Calculations on polar orthorhombic (Pca21) HfO<sub>2</sub> with Si on 6.25% of the cation sites (epitaxial constraint: polar phase (001), biaxial strain 0%, orientation of lowest energy for this phase, 1 SQS, Hf<sub>30</sub>Si<sub>2</sub>O<sub>64</sub>) with r²SCAN+rVV10 yield an effective CN of Si of 5.3, an average bond length of Si of 1.803 angstrom, an effective CN of Hf of 6.4, an average bond length of Hf of 2.116 angstrom, an effective CN of O of 3.1 and an average bond length of O of 2.080 angstrom.
With r²SCAN+rVV10, we obtain for Si:Hf<sub>0.5</sub>Zr<sub>0.5</sub>O<sub>2</sub> in the antipolar Pbca phase, 6.25 cation% Si (epitaxial constraint: polar phase (001), biaxial strain -3%, orientation of lowest energy for this phase, 1 SQS, Hf<sub>15</sub>Zr<sub>15</sub>Si<sub>2</sub>O<sub>64</sub>) an effective CN of Si of 4.7, an average bond length of Si of 1.758 angstrom, an effective CN of Hf of 6.7, an average bond length of Hf of 2.127 angstrom, an effective CN of Zr of 6.7 and an average bond length of Zr of 2.139 angstrom.